{"compound": "alpha-Al2O3", "space_group": "R-3c", "system": "Ni on Al's site, charge -2, spin 1/2, about C1 symmetry, nucleus: Al with 6 O at 1.81 to 2.07 Å, 2.76 Å from the atom with the most spin", "method": "PBEsol on HSE06 geometries", "remark": "the isotropic part lacks core polarization", "²⁷Al isotropic hyperfine coupling constant [MHz]": -2.25, "²⁷Al anisotropic hyperfine constant b (A∥ = a + 2b) [MHz]": 0.90}
{"compound": "4H-SiC", "system": "F_{C}–Al_{Si} center, 4H polytype, charge +1, spin 1/2, on the hexagonal site of Si and the quasi-cubic site of C, about Cs symmetry, nucleus: Al with 3 C at 1.93 to 1.95 Å and 1 F at 1.95 Å, part of the defect, 3.43 Å from the atom with the most spin", "method": "HSE06", "remark": "this charge is never the stable one; the isotropic part lacks core polarization", "²⁷Al isotropic hyperfine coupling constant [MHz]": 6.64, "²⁷Al anisotropic hyperfine constant b (A∥ = a + 2b) [MHz]": 3.11}
{"compound": "argutite (GeO2)", "system": "Ga_{Ge}–Al_{Ge} center, charge 0, spin 1, about Cs symmetry, nucleus: Al with 6 O at 1.84 to 2.00 Å, part of the defect, 2.0 Å from the atom with the most spin", "method": "r2SCAN on HSE06 geometries", "remark": "the isotropic part lacks core polarization", "²⁷Al isotropic hyperfine coupling constant [MHz]": -7.77, "²⁷Al anisotropic hyperfine constant b (A∥ = a + 2b) [MHz]": 0.37}
{"compound": "wurtzite AlN", "space_group": "P63mc", "system": "Li on Al's site next to Sc on Al's site, charge +1, spin 3/2, about Cs symmetry, nucleus: Al with 4 N at 1.85 to 1.91 Å, 1.91 Å from the atom with the most spin, mean of 2 alike", "method": "PBEsol on HSE06 geometries", "remark": "the isotropic part lacks core polarization", "²⁷Al isotropic hyperfine coupling constant [MHz]": -6.65, "²⁷Al anisotropic hyperfine constant b (A∥ = a + 2b) [MHz]": 0.39}
{"compound": "C", "space_group": "Fd-3m", "system": "Al_{C}–Al_{C} center, charge +1, spin 1/2, about Cs symmetry, nucleus: Al with 6 C at 1.86 to 2.30 Å and 1 Al at 2.19 Å, part of the defect, 1.94 Å from the atom with the most spin", "method": "PBEsol on HSE06 geometries", "remark": "the isotropic part lacks core polarization", "²⁷Al isotropic hyperfine coupling constant [MHz]": -25.3, "²⁷Al anisotropic hyperfine constant b (A∥ = a + 2b) [MHz]": 11.7}
{"compound": "Si2N2O", "space_group": "Cmc21", "system": "Al_{Si}–Al_{Si} center, charge -1, spin 1/2, about C1 symmetry, nucleus: Al with 1 O at 1.70 Å and 3 N at 1.81 to 1.87 Å, part of the defect, 1.87 Å from the atom with the most spin", "method": "HSE06", "remark": "the isotropic part lacks core polarization", "²⁷Al isotropic hyperfine coupling constant [MHz]": -22.6, "²⁷Al anisotropic hyperfine constant b (A∥ = a + 2b) [MHz]": 0.51}
{"compound": "monoclinic ZrO2", "space_group": "P21/c", "system": "Ga_{Zr}–Al_{Zr} center, charge -1, spin 1/2, about C1 symmetry, nucleus: Al with 6 O at 1.88 to 2.04 Å, part of the defect, 1.94 Å from the atom with the most spin", "method": "r2SCAN on HSE06 geometries", "remark": "this charge is never the stable one; the isotropic part lacks core polarization", "²⁷Al isotropic hyperfine coupling constant [MHz]": -22.4, "²⁷Al anisotropic hyperfine constant b (A∥ = a + 2b) [MHz]": 0.89}
{"compound": "wurtzite GaN", "space_group": "P63mc", "system": "Al on Ga's site next to Mn on Ga's site, charge 0, spin 2, about Cs symmetry, nucleus: Al with 4 N at 1.87 to 1.90 Å, part of the defect, 3.2 Å from the atom with the most spin", "method": "r2SCAN on HSE06 geometries", "remark": "the isotropic part lacks core polarization", "²⁷Al isotropic hyperfine coupling constant [MHz]": 3.23, "²⁷Al anisotropic hyperfine constant b (A∥ = a + 2b) [MHz]": 0.57}